First-principles data

| compound | symmetry | theory | remark | mixing enthalpy with respect to Imm2 Ga₃Al₂N₅ and Imm2 In₃Al₂N₅ [meV atom⁻¹] |
|---|---|---|---|---|
| monoclinic InGa₂Al₂N₅ (indium gallium aluminum nitride) | Cm, #8 | AM05 | doubtful: it includes the strain energy of another functional's geometry | 15.70 |